{"formula": "CoSi3Ta8", "sg": "P4/mcc", "case": "partner: Cu(111)", "xc": "r2SCAN meta-GGA", "r2SCAN work of adhesion to Cu(111) [J/m^2]": 4.04, "r2SCAN wetting ratio with Cu(111)": 1.29}
{"formula": "InAs/In0.25Al0.75As0.4375Sb0.5625 heterojunction on In0.75Al0.25As(001)", "xc": "HSE06 with spin–orbit coupling", "conduction band lineup (second layer measured from the first layer) [eV]": 1.26, "valence band lineup (first layer measured from the second layer) [eV]": -0.0845, "calculated Eg(first layer) [eV]": 0.316, "calculated Eg(second layer) [eV]": 1.49}
{"formula": "ZrO2/Au3Tl interface", "xc": "r2SCAN meta-GGA", "remark": "a learned potential made the glass", "work function of the separated electrode [eV]": 4.00, "W_sep (unrelaxed) [J/m^2]": 0.478}
{"formula": "Ru(0001) on ZrSiO4(100) (zircon structure)", "xc": "r2SCAN+rVV10", "remark": "this method failed a lab check: a work of adhesion's change between two substrates", "ideal work of separation (W_sep) [J/m^2]": 1.10, "adhesion energy Wad (capped at twice the metal's surface energy) [J/m^2]": 1.10, "contact angle (CA) [degrees]": 131}
{"formula": "B2 TiRe(110) on top of rock-salt MgO(100)", "xc": "r2SCAN+rVV10 with HSE06 band edges", "remark": "this method failed a lab check: a barrier's change between two metals on one substrate", "electron injection barrier [eV]": 3.04, "hole injection barrier [eV]": 3.65}
{"formula": "L21 Co2FeAl(100) on cubic NaCl(100)", "xc": "r2SCAN+rVV10", "shortest nearest-neighbour distance across the interface [Å]": 2.60, "interface dipole barrier [eV]": 1.46}
{"formula": "C2DyOs2Ru2ScSi2", "sg": "Amm2", "xc": "r2SCAN meta-GGA", "ΔEf [eV atom⁻¹]": -0.59}
{"formula": "rock-salt CdO(100) with a trigonal SnSe2(0001) overlayer", "xc": "r2SCAN+rVV10 with HSE06 band edges", "valence band lineup (film measured from the substrate) [eV]": -0.318, "conduction band lineup (film measured from the substrate) [eV]": 0.0722}
{"formula": "cubic PbS(100) on cubic SrS(100)", "xc": "r2SCAN+rVV10", "separation work [J/m^2]": 0.930, "shortest nearest-neighbour distance across the interface [Å]": 2.97, "interface dipole barrier [eV]": 1.11}
{"formula": "Ti on CdS(0001)", "xc": "r2SCAN meta-GGA", "interfacial energy [J/m^2]": -1.85}
{"formula": "cubic RuAl(100) on cubic ZnGa2O4(100), lattice match 2", "xc": "r2SCAN+rVV10", "shortest nearest-neighbour distance across the interface [Å]": 1.96, "interface dipole barrier [eV]": -0.666}
{"formula": "Pm-3m SrTiO3(100) on I41/a SrMoO4(001)", "xc": "r2SCAN+rVV10", "separation work [J/m^2]": 1.20, "shortest nearest-neighbour distance across the interface [Å]": 2.20, "interface dipole barrier [eV]": 0.925}
{"formula": "Fm-3m Ag(100) on I-4 BPO4(100)", "xc": "r2SCAN+rVV10", "shortest nearest-neighbour distance across the interface [Å]": 2.57, "interface dipole barrier [eV]": 0.419}
{"formula": "chalcopyrite MgGeAs2(100) on tetragonal ThOSe(001)", "xc": "r2SCAN+rVV10", "separation work [J/m^2]": 0.621, "shortest nearest-neighbour distance across the interface [Å]": 2.84, "interface dipole barrier [eV]": 0.0614}
{"formula": "HfO2/Pt3Sb interface", "xc": "r2SCAN meta-GGA", "remark": "a learned potential made the glass", "work function of the separated electrode [eV]": 4.77, "W_sep (unrelaxed) [J/m^2]": 0.720}
{"formula": "cubic NaBr(100) on cubic PbS(100)", "xc": "r2SCAN+rVV10", "separation work [J/m^2]": 0.499, "shortest nearest-neighbour distance across the interface [Å]": 2.95, "interface dipole barrier [eV]": -0.220}